Simulation summary

compound	symmetry	system	theory	result	lab value
Ta<sub>6</sub>O	P-1	(1-22) face	DFT-r2SCAN	vacuum work function 4.4 eV	-
CrVO4-type InPO4	Cmcm	-	an optimally tuned hybrid (PBE-based)	tuned percentage of short-range HF exchange 33.0 %; Wannier spread Ω of the orbital used for tuning 0.88 Å²	-
Al<sub>2</sub>BiS<sub>4</sub>	P4/nnc	-	DD-r²SCANH with spin-orbit coupling	bandgap difference (lowest direct − fundamental, DD-r2SCANH) 0.09 eV	-
Mo<sub>4</sub>TiN<sub>3</sub>	I4/mmm	-	DFT (LDA)	cell volume per atom 11 Å3/atom	-
Li2BaBiF6	Fm-3m	-	DFT-r2SCAN	enthalpy of formation -3.0 eV/atom	-
AlTi7N8	Fm-3m	-	DFT-r2SCAN	lowest plasma energy E<sub>p</sub> over electric-field directions 5.68 eV; second-highest principal plasma energy divided by the highest 1; total solar absorptance of a smooth, flat surface 29 %; visible light transmission (VLT) at 10 nm film thickness 72 %; −ε<sub>1</sub>/ε<sub>2</sub> at 800 nm 2.99; optical reflectance for 800 nm light 86 %	-
Hg3CdBr8	R-3m	-	DFT-HSE06	computed minimum direct band gap 2.83 eV	-
chalcopyrite CdSnP2	I-42d	temperature: 300, mass of: Cd, mass: 65.4	Boltzmann equation in r²SCAN+rVV10, with Cd's mass set to 65.4	orientation-averaged phonon thermal conductivity at 300 K from the Boltzmann transport equation using r²SCAN and a modified mass for one element 23.59 W/m-K; r2SCAN Boltzmann-transport lattice thermal conductivity κ<sub>l</sub> along the best-conducting direction at 300 K after mass substitution on one element 24.71 W/m-K; smallest principal component of the lattice thermal conductivity tensor at 300 K from the Boltzmann transport equation with r²SCAN and a modified mass for one element 23.03 W/m-K; r2SCAN-BTE phonon thermal conductivity anisotropy factor (highest/lowest direction) at 300 K after changing the atomic mass of one element 1.07; direction-averaged κ<sub>L</sub> at 300 K without isotope scattering (r2SCAN phonon BTE, modified atomic mass for one element) 24.94 W/m-K; mean fractional linewidth ⟨Γ/ω⟩ at T = 300 K from the phonon BTE (r2SCAN, one element assigned a different mass) 0.46 %	-
SiO<sub>2</sub>	R32	temperature: 600	DFT-r2SCAN	lattice thermal conductivity along the c axis at 600 K (BTE, r2SCAN) 3.89 W/m-K	-
Mo<sub>2</sub>O<sub>3</sub>	R-3c	temperature: 300	r²SCAN+U	Γ<sub>4ph</sub>/Γ<sub>total</sub> of heat-carrying phonons at 300 K (r2SCAN+U, BTE) 2.1 %; thermal-conductivity-weighted median phonon mean free path Λ<sub>50</sub> at 300 K (Boltzmann transport, r2SCAN with Hubbard U) 103.9 nm	-
Ni<sub>5</sub>Ti<sub>4</sub>Li<sub>4</sub>Ge<sub>5</sub>	I-4	temperature: 600, bands: hse06, doping: 21	Boltzmann transport at a constant relaxation time (r²SCAN's bands fitted to HSE06's, with spin-orbit coupling)	S (p-type, 10²¹ cm⁻³, 600 K, constant τ) 147 uV/K; hole transport effective mass at 600 K and a carrier density of 10²¹ cm⁻³ 1.03 mₑ; hole complexity factor at 600 K and p = 10²¹ cm⁻³ 4.9; maximum p-type power factor at 600 K (τ = 10 fs) 59.8 μW/(cm K²); maximum p-type power factor along the best axis at 600 K (τ = 10 fs) 65.0 μW/(cm K²); p-type PF_best/PF_worst at 600 K and the optimal doping for the best axis 1.1	-
BiInAuPt	P3m1	-	r²SCAN, intrinsic part, bands filled at 300 K	r2SCAN SHC -295 ħ/e S/cm; r2SCAN spin Hall conductivity with spin polarization parallel to the spin current 253 ħ/e S/cm	-
anatase TiO2	I41/amd	temperature: 300	Boltzmann equation in r²SCAN+U	directionally averaged κ<sub>L</sub> at 300 K (BTE, r2SCAN+U) 11.63 W/m-K; lowest directional κ<sub>L</sub> at 300 K (r²SCAN+U) 7.11 W/m-K; κ<sub>lat</sub> anisotropy (most conductive over least conductive direction) at T = 300 K calculated with r2SCAN+U 2; mean phonon Γ/ω (r2SCAN+U, 300 K) 3.4 %; proportion of κ<sub>lat</sub> due to intermode phonon tunnelling at 300 K (Boltzmann transport, r²SCAN+U) 5.28 %	TiO2 (anatase, I41/amd): thermal conductivity = 5.7 W/(m K) (300 nm polycrystalline sputtered film, through-thickness, electrical conductivity below 3 S/m, pulsed light heating thermoreflectance)
Ir<sub>3</sub>La<sub>5</sub>	I-4	-	DFT-r2SCAN	computed bandgap 0.0 eV	-
Zn<sub>13</sub>Sb<sub>10</sub>	C2	temperature: 600, bands: hse06, carriers: holes, doping: 19	r²SCAN's bands fitted to HSE06's (with spin-orbit coupling)	bandgap of the input band structure (HSE06 with SOC) 0.56 eV	-
CuAu-ordered GaCuS<sub>2</sub>	P-4m2	-	DFT-r2SCAN	incompressibility 87 GPa	GaCuS2 (chalcopyrite, I-42d): bulk modulus = 96 GPa
FeF<sub>3</sub>	P6<sub>3</sub>22	wavelength: 193	DFT-HSE06	HSE06 refractive index at 193 nm 2.19; Δn at 193 nm (HSE06 bands) 0.000	-
WAlDyO<sub>6</sub>	Pna2<sub>1</sub>	-	DFT-r2SCAN	ρ 7.90 g/cc; energy above the lowest-energy combination of other phases -17 meV per atom	-
rock salt LaN	-	-	r²SCAN+rVV10	ρ 6.86 g/cc; energy above the lowest-energy combination of other phases 10 meV per atom; cohesive energy of the solid 6.10 eV/atom	density = 6.85 g/cm³ (cubic, theoretical density), cohesive energy = 6.26 eV per atom
AlNb<sub>4</sub>Ti	P4/mmm	(103) face	DFT (LDA)	vacuum work function 4.7 eV	-
La2Y	P63/mmc	-	linear response in PBEsol	electron-phonon coupling constant 1.47	-
AgCu3O2	Cmce	temperature: 600, bands: hse06, carriers: holes, doping: 19	r²SCAN's bands fitted to HSE06's (with spin-orbit coupling)	bandgap of the input band structure (HSE06 with SOC) 1.72 eV	-
Sr6La2Al4O15	Cmc21	(001) surface	DFT-r2SCAN	surface energy 1.1 J/m2	-
CuCsO<sub>2</sub>	Cmcm	temperature: 300	Boltzmann equation in r²SCAN+U	isotropically averaged lattice contribution to the thermal conductivity at 300 K (DFT+U, r2SCAN functional) 4.66 W/m-K; minimum over directions of the lattice thermal conductivity κ<sub>l</sub> at 300 K from Boltzmann transport using r2SCAN with a Hubbard U correction 1.11 W/m-K; ratio of κ<sub>ph</sub> along the most conductive direction to that along the least conductive (300 K, Boltzmann equation, r²SCAN+U) 10.50; average frequency-normalised phonon broadening at 300 K from r2SCAN+U Boltzmann transport calculations 3.95 %; proportion of κ<sub>lat</sub> due to intermode phonon tunnelling at 300 K (Boltzmann transport, r²SCAN+U) 6.16 %	-
TiZr<sub>5</sub>Sc<sub>3</sub>	P-62m	-	DFT-PBEsol	incompressibility 87 GPa	-
hexagonal Be<sub>3</sub>N<sub>2</sub>	-	temperature: 300, bands: hse06, carriers: electrons, doping: 19	AMSET without the carriers' screening of phonons (r²SCAN's bands fitted to HSE06's, with spin-orbit coupling)	electron mobility at 300 K (AMSET) 608 cm²/(V s); electron mobility μ<sub>e</sub> at 300 K along the second-highest-mobility axis (AMSET) 481 cm²/(V s); POP share of the total electron scattering rate at 300 K (pure crystal) 97 %; intrinsic electron–polar-phonon scattering rate at 300 K 8.2 per ps; electron mobility at n = 10¹⁹ cm⁻³ and 300 K (AMSET) 223 cm²/(V s); electron conductivity σ<sub>n</sub> at 300 K (10¹⁹ electrons/cm³, AMSET) 357 S/cm	-
Te<sub>8</sub>S	C2	-	DFT-r2SCAN	ρ 5.48 g/cc; energy above the lowest-energy combination of other phases 23 meV per atom; cohesive energy of the solid 2.32 eV/atom	-
Y<sub>3</sub>LaPbSi<sub>3</sub>O<sub>13</sub>	P6<sub>3</sub>	temperature: 300	Boltzmann equation in PET-MAD, on a structure that the potential relaxed and DFT didn't	mean lattice thermal conductivity κ<sub>L</sub> at 300 K (BTE, machine learning potential) 1.76 W/m-K; κ<sub>L</sub> along the highest-κ<sub>L</sub> direction (BTE, MLIP, 300 K) 2.44 W/m-K; Boltzmann-transport lattice thermal conductivity κ<sub>l</sub> along the poorest-conducting direction at 300 K from a machine-learned force field 1.42 W/m-K; max-to-min anisotropy ratio of the phonon thermal conductivity at 300 K from BTE calculations with a machine-learned force field 1.73; mean phonon thermal conductivity κ<sub>ph</sub> at 300 K for isotopically pure material (Boltzmann transport, machine-learned force field) 1.76 W/m-K; mode-averaged relative phonon linewidth ⟨Γ/ω⟩ (MLFF + BTE, 300 K) 2.49 %	-
Nb<sub>3</sub>TiSr<sub>4</sub>O<sub>12</sub>	Im-3m	(100) face	DFT-r2SCAN	surface energy 1.3 J/m2	-
Mg3ZnO4	Pm-3m	temperature: 300	Boltzmann equation in r²SCAN	average lattice thermal conductivity at 300 K from the Boltzmann transport equation with r2SCAN 22.88 W/m-K; lattice thermal conductivity along the least conductive direction at 300 K (r2SCAN) 22.9 W/m-K; max-to-min anisotropy ratio of the phonon thermal conductivity at 300 K from r²SCAN BTE calculations 1.00; ⟨Γ/ω⟩ (phonon BTE, r2SCAN, 300 K) 1.52 %; coherence fraction κ<sub>C</sub>/(κ<sub>P</sub> + κ<sub>C</sub>) at 300 K from r2SCAN BTE calculations 2.73 %	-
MgKBr<sub>3</sub>	Pnma	-	r²SCAN+rVV10	modulus of rigidity 14 GPa; elastic modulus (E) 35 GPa	-
Ca3LaIr	Cmcm	-	r²SCAN, from the optical spectrum	free-carrier plasma frequency ω<sub>p</sub> 3.15 eV	-